Computed values

Formula & Case & Functional & Remark & Result \\
\hline
Pca21-phase HfO2 with calcium on 3.12% of its cation sites, 1.56% of its O sites vacant to compensate and a further 1.56% vacant without compensation & stress-free, one quasi-random Hf31CaO62 cell, uniform polarization reversal with the polar and spacer layers swapping roles & HSE06 on r²SCAN+rVV10 geometries & not checked against measurements & switching barrier 66.6 meV per formula unit \\
HfO2 (polar orthorhombic, No. 29) doped with V on 6.25% of cation sites and N on 3.12% of anion sites & stress-free, one quasi-random Hf30V2O62N2 cell, uniform polarization reversal with oxygen crossing the cation planes, through Pbcm & DFT (r2SCAN) & not checked against measurements & switching barrier 165.3 meV per formula unit; energy of the reversed state relative to the start, with the dopants left in place 0.1 meV per formula unit; spontaneous polarization (half the charge switched along c) 73.8 μC/cm² \\
wurtzite AlN with In on 16.7% of the cation sites, with the dopants confined to every second basal plane & stress-free, Al40In8N48 cell, uniform polarization reversal through the layered hexagonal structure & DFT (LDA) & not checked against measurements & switching barrier 303.5 meV per formula unit; energy of the reversed state relative to the start, with the dopants left in place 0.1 meV per formula unit; spontaneous polarization (half the charge switched along c) 133.1 μC/cm² \\
polar o-ZrO2 co-doped on the cation sublattice with Lu (12.5%) and Ta (12.5%) & stress-free, one quasi-random Zr24Lu4Ta4O64 cell, lowest unconstrained path found for polarization reversal in 32 formula units & DFT (r2SCAN) & not checked against measurements & switching barrier 26.1 meV per formula unit \\